Simulation summary

Compound, System, Theory, Remark, Result
transition state for HF + Si(NH₂)₄ → NH₃ + SiF(NH₂)₃ in the gas phase, singlet path; second reactant: a molecular model of an amino group; surface modeled: silicon nitride, ωB97X-D3(BJ), -, modulus of the imaginary frequency ω‡ 333 1/cm; net charge of the first reactant fragment from Hirshfeld population analysis -0.25 e
transition state of the gas-phase ligand exchange SiH3N(CH3)2 + AlH3 → SiH4 + AlH2(N(CH3)2), singlet pathway, ωB97X-D3(BJ), -, modulus of the imaginary frequency ω‡ 119 1/cm; r_Si–Al (extra reactant–reactant bond) 2.70 angstrom; Mayer bond index of the additional Si–Al bond joining the two reactants 0.24; net charge of the first reactant fragment from Hirshfeld population analysis 0.00 e
transition state of the gas-phase oxidative addition Rh(C2H4)2(acac) + HCl → RhH(C2H4)2(acac)Cl, singlet path; acac: acetylacetonate, ωB97X-D3(BJ), -, modulus of the imaginary frequency ω‡ 670 1/cm; net charge of the first reactant fragment from Hirshfeld population analysis 0.20 e
transition state of the gas-phase reaction Al(CH3CH(CH3)O)(CH3)2 + cyclo[CH2SiH2CH2SiH2] → Al(CH2SiH2CH2SiH2OCH(CH3)2)(CH3)2, singlet path; second reactant: a molecular model of a carbosilane ring of two Si; surface modeled: a low-k organosilicate, ωB97X-D3(BJ), "another of the model's groups binds in the highest saddle, which may lie too low", modulus of the imaginary frequency ω‡ 159 1/cm; r_Al–H (extra reactant–reactant bond) 2.08 angstrom; Mayer bond index of the additional Al–H bond joining the two reactants 0.13; net charge of the first reactant fragment from Hirshfeld population analysis 0.03 e
transition state of the gas-phase silylation Ir(acac)(cod) + SiH4 → Ir(SiH3)(cod) + Hacac, "singlet path, step 1 of 2; Hacac: acetylacetone (enol), acac: acetylacetonate, cod: 1,5-cyclooctadiene", ωB97X-D3(BJ), -, modulus of the imaginary frequency ω‡ 99 1/cm; r_Ir–H (extra reactant–reactant bond) 2.08 angstrom; Mayer bond index of the additional Ir–H bond joining the two reactants 0.14; net charge of the first reactant fragment from Hirshfeld population analysis 0.02 e
transition state for gas-phase addition of SiH₄ to MoO₂Cl₂ to form MoH(O)(SiH₃O)Cl₂, singlet pathway, ωB97X-D3(BJ), -, modulus of the imaginary frequency ω‡ 373 1/cm; r_Mo–Si (extra reactant–reactant bond) 2.82 angstrom; Mayer bond index of the additional Mo–Si bond joining the two reactants 0.26; net charge of the first reactant fragment from Hirshfeld population analysis -0.06 e
transition state of the gas-phase oxidative addition Ru(cymene) + NH3 → RuH(cymene)(NH2), singlet path; cymene: p-cymene, ωB97X-D3(BJ), -, modulus of the imaginary frequency ω‡ 1200 1/cm; net charge of the first reactant fragment from Hirshfeld population analysis 0.08 e
transition state of the gas-phase reaction CoCp(CO) + Si(OH)(OSiH3)3 → CoH(OSi(OSiH3)3)Cp(CO), triplet path; second reactant: a molecular model of a lone silanol; surface modeled: silica, ωB97X-D3(BJ), -, modulus of the imaginary frequency ω‡ 979 1/cm; net charge of the first reactant fragment from Hirshfeld population analysis 0.28 e; net spin population on the first reactant fragment 2.02
transition state of the gas-phase protolysis Ir(EtCp)(chd) + HCOOH → Ir(HCOO)(chd) + EtCpH, "singlet path; EtCpH: 1-ethylcyclopentadiene, chd: 1,3-cyclohexadiene", ωB97X-D3(BJ), -, modulus of the imaginary frequency ω‡ 1496 1/cm; net charge of the first reactant fragment from Hirshfeld population analysis 0.09 e
gas-phase protonolysis TS for AlH(CH₃)₂ + HCOOH → Al(HCOO)(CH₃)₂ + H₂, singlet pathway, ωB97X-D3(BJ), -, modulus of the imaginary frequency ω‡ 808 1/cm; r_Al–H (extra reactant–reactant bond) 2.21 angstrom; Mayer bond index of the additional Al–H bond joining the two reactants 0.15; net charge of the first reactant fragment from Hirshfeld population analysis -0.02 e
gas-phase protonolysis TS for SiH₂Cl₂ + CH₃OH → SiHCl₂OCH₃ + H₂, singlet pathway, ωB97X-D3(BJ), -, modulus of the imaginary frequency ω‡ 1307 1/cm; r_Si–H (extra reactant–reactant bond) 1.88 angstrom; Mayer bond index of the additional Si–H bond joining the two reactants 0.18; net charge of the first reactant fragment from Hirshfeld population analysis -0.17 e
transition state of the gas-phase abstraction Rh(C2H4)2(acac) + CH3 → Rh(CH3C(O)CHC(CH2)O)(C2H4)2 + CH4, doublet path; acac: acetylacetonate, ωB97X-D3(BJ), -, modulus of the imaginary frequency ω‡ 1657 1/cm; net charge of the first reactant fragment from Hirshfeld population analysis -0.02 e; net spin population on the first reactant fragment 0.46
transition state of the gas-phase reaction Ru(C2H5)Cp(CO) + Si(NH2)4 → RuH(NHSi(NH2)3)(C2H5)Cp(CO), singlet path; second reactant: a molecular model of an amino group; surface modeled: silicon nitride, ωB97X-D3(BJ), -, modulus of the imaginary frequency ω‡ 776 1/cm; net charge of the first reactant fragment from Hirshfeld population analysis 0.21 e
transition state of the gas-phase ligand exchange MoF6 + Al(N(CH3)2)3 → Mo(N(CH3)2)F5 + Al(N(CH3)2)2F, "singlet channel, step 1 out of 2", ωB97X-D3(BJ), -, modulus of the imaginary frequency ω‡ 133 1/cm; net charge of the first reactant fragment from Hirshfeld population analysis 0.11 e
transition state of the gas-phase reaction Ru(cyclo[CHCHCHCHN])(EtCp) + SiH(NH2)3 → RuH(cyclo[CHCHCHCHN]) + Si(NH2)3(cyclo[C(CH2CH3)CHCHCHCH]), singlet path; second reactant: a molecular model of a hydride on nitride; surface modeled: silicon nitride, ωB97X-D3(BJ), "another of the model's groups binds in the highest saddle, which may lie too low", modulus of the imaginary frequency ω‡ 228 1/cm; r_Ru–Si (extra reactant–reactant bond) 2.51 angstrom; Mayer bond index of the additional Ru–Si bond joining the two reactants 0.38; r_Ru–N (extra reactant–reactant bond) 2.15 angstrom; Mayer bond index of the additional Ru–N bond joining the two reactants 0.43; net charge of the first reactant fragment from Hirshfeld population analysis -0.04 e
transition state of the gas-phase ligand exchange Cu(Me-amd) + SiH3N(CH3)2 → Cu(N(CH3)2) + SiH3N(C(CH3)(NCH3))(CH3), "singlet path, step 1 of 2; Me-amd: N,N'-dimethylacetamidinate", ωB97X-D3(BJ), -, modulus of the imaginary frequency ω‡ 233 1/cm; r_Cu–Si (extra reactant–reactant bond) 2.59 angstrom; Mayer bond index of the additional Cu–Si bond joining the two reactants 0.12; net charge of the first reactant fragment from Hirshfeld population analysis 0.27 e
gas-phase protonolysis TS for HfI₄ + HCl → HfClI₃ + HI, singlet pathway, ωB97X-D3(BJ), -, modulus of the imaginary frequency ω‡ 458 1/cm; net charge of the first reactant fragment from Hirshfeld population analysis 0.00 e
transition state of the gas-phase protolysis Ir(EtCp)(cod) + CH3OH → Ir(CH3O)(cod) + EtCpH, "singlet path; EtCpH: 1-ethylcyclopentadiene, cod: 1,5-cyclooctadiene", ωB97X-D3(BJ), -, modulus of the imaginary frequency ω‡ 800 1/cm; net charge of the first reactant fragment from Hirshfeld population analysis 0.05 e
transition state of the gas-phase reaction Hf(N(CH3)2)3Cp + SiH3NHSiH3 → Hf(N(SiH3)2)(N(CH3)2)2Cp + HN(CH3)2, singlet path; second reactant: a molecular model of an imide bridge; surface modeled: silicon nitride, ωB97X-D3(BJ), -, modulus of the imaginary frequency ω‡ 998 1/cm; r_Hf–H (extra reactant–reactant bond) 2.30 angstrom; Mayer bond index of the additional Hf–H bond joining the two reactants 0.12; net charge of the first reactant fragment from Hirshfeld population analysis 0.14 e
saddle point for gas-phase formation of VO(SiH₂Cl)Cl₂ from VOCl₃ and SiH₂ by insertion, singlet pathway, ωB97X-D3(BJ), -, modulus of the imaginary frequency ω‡ 145 1/cm; net charge of the first reactant fragment from Hirshfeld population analysis 0.20 e
transition state of the gas-phase ligand exchange Ru(C2H5)Cp(CO)2 + SiH3N(CH3)2 → Ru(N(CH3)2)Cp(CO)2 + SiH3CH2CH3, singlet pathway, ωB97X-D3(BJ), -, modulus of the imaginary frequency ω‡ 336 1/cm; net charge of the first reactant fragment from Hirshfeld population analysis 0.09 e
saddle point for the gas-phase TaF₅ + H → TaF₄ + HF abstraction reaction, via the spin-doublet route, ωB97X-D3(BJ), -, modulus of the imaginary frequency ω‡ 818 1/cm; r_Ta–H (extra reactant–reactant bond) 1.95 angstrom; Mayer bond index of the additional Ta–H bond joining the two reactants 0.53; net charge of the first reactant fragment from Hirshfeld population analysis -0.09 e; net spin population on the first reactant fragment 0.73
gas-phase silyl-transfer TS leading from the reactants WF₆ and Si₂H₆ to the products W(SiH₃)F₅ and SiH₃F, singlet pathway, ωB97X-D3(BJ), -, modulus of the imaginary frequency ω‡ 215 1/cm; r_W–Si (extra reactant–reactant bond) 3.03 angstrom; Mayer bond index of the additional W–Si bond joining the two reactants 0.24; net charge of the first reactant fragment from Hirshfeld population analysis -0.07 e
the transition state of the gas-phase reaction Si(CH3)3(OCH3) + Si(OCH3)(OSiH3)3 → Si(CH3)3(OSi(OSiH3)3) + CH3OCH3, singlet path; second reactant: a molecular model of a methoxy group; surface modeled: silica, ωB97X-D3(BJ), -, modulus of the imaginary frequency ω‡ 665 1/cm; net charge of the first reactant fragment from Hirshfeld population analysis -0.01 e